First-principles data

Compound, Space group, System, Functional, Result
(110)-oriented GdVO4 surface, I4_1/amd, film 5.1 angstroms in thickness, LAK, computed band gap 3.5 eV
TiSSe, P3m1, "sheet, 2 layers", DFT (LDA), density of states within about 0.2 eV of the Fermi level 0.258 states/eV per atom